Formula, Space group, Functional, Remark, Result, expt.
RaBaFeTeO6, Cccm, r2SCAN+U, -, average volume per atom 14.1 Å3/atom, -
KTlTe2, I4/mcm, r2SCAN+rVV10, -, formation energy from the elements -0.66 eV/atom, -
Li6 Mg4 O7, "R-3m, #166", "PBEsol, at 300 K with vibrations", -, atomic volume at 300 K with phonon contributions (PBEsol) 8.77 Å3/atom, -
magnesium silver antimonide, "P4/nmm, #129", DFT-r2SCAN, -, crystallographic density Dx 6.28 g/cm3; E_hull (compound itself excluded from the hull) 117 meV per atom; atomization energy per atom 2.55 eV/atom; total DOS at the Fermi energy 0.29 per eV per atom, -
Ag7 Hf2, "I4/mmm, #139", DFT-r2SCAN, -, bulk elastic modulus 106 GPa, -
Cs2 I6 Tl1 Y1, "Fm-3m, #225", an optimally tuned hybrid (PBE-based), -, tuned short-range Hartree–Fock exchange fraction 48.7 %; spread of the Wannier function used for tuning 2.49 Å², -
C3 U2 W1, "R-3m, #166", DFT-r2SCAN, -, average volume per atom 13.1 Å3/atom, -
Cr1 Gd1 S3, "Cmcm, #63", DFT-PBE, -, net magnetic moment μ 0.80 μB per atom, -
Be3H4ClF, P1, DFT-HSE06, -, high-frequency dielectric constant 2.41; lowest optical phonon frequency at Γ 67 cm-1; highest optical phonon frequency for q → 0 including the nonanalytic term 2107 cm-1, -
cubic perovskite barium lithium fluoride, -, DFT-r2SCAN, -, calculated min. direct gap 7.40 eV, band gap = 9.8 eV
Ag2MnIn, Fm-3m, DFT-r2SCAN, -, crystallographic density Dx 8.90 g/cm3; atomization energy per atom 2.86 eV/atom; total DOS at the Fermi energy 0.331 per eV per atom, -
I3 Na1 Pb1, "R3c, #161", DD-RSH-CAM with spin-orbit coupling, -, calculated VBM–CBM gap 2.51 eV, -
Bi1 Br1 Hg1 Se2, "C2/m, #12", r2SCAN+rVV10, -, crystallographic density Dx 7.83 g/cm3; E_hull (compound itself excluded from the hull) 37 meV per atom; atomization energy per atom 2.48 eV/atom, -
Co1 F6 Mn2, "Pnnm, #58", r2SCAN+U, -, calculated VBM–CBM gap 3.28 eV, -
Co1 F6 Mo1, "R-3, #148", r2SCAN+U, the magnetic order is undecided, net magnetic moment μ 0.12 μB per atom, -
paraelectric antimony sulphoiodide, -, HSEsol, -, formation energy from the elements -0.35 eV/atom, SbSI (phase not stated): formation enthalpy = -25.4 kcal/mol (vapour pressure measurement)
Rh2 Sb1 Te2, "R3m, #160", r2SCAN+rVV10, -, crystallographic density Dx 8.48 g/cm3; atomization energy per atom 4.32 eV/atom; total DOS at the Fermi energy 0.44 per eV per atom, -
H4 K2 Mg1, "I4/mmm, #139", DFT-r2SCAN, -, crystallographic density Dx 1.63 g/cm3; E_hull (compound itself excluded from the hull) -12 meV per atom; atomization energy per atom 2.17 eV/atom, -
Li1 O5 Sb1 Ti1, "P-1, #2", DFT-HSE06, -, calculated min. direct gap 4.42 eV, -
Cs2 Mn1 S2, "Ibam, #72", DFT-PBE, -, calculated min. direct gap 2.09 eV, -
Cl7 Cs1 Mo1 W1, "P2₁, #4", r2SCAN+U+rVV10, -, maximum local moment m_max 2.03 μ_B; magnetic polarization J 0.00 T, -
Cu2Co2SnS5, C2, DFT-r2SCAN, -, maximum altermagnetic spin splitting 0.24 eV; mean altermagnetic band splitting 0.046 eV; energy of the lowest non-altermagnetic order relative to the lowest altermagnetic order 7.2 meV per magnetic atom, -
cesium hexafluoroniobate(V), "R-3, #148", r2SCAN0, -, calculated min. direct gap 9.13 eV; crystallographic density Dx 3.91 g/cm3; E_hull (compound itself excluded from the hull) -39 meV per atom, -
Sr3GeO5, P-43m, DFT-HSE06, -, calculated VBM–CBM gap 3.86 eV, -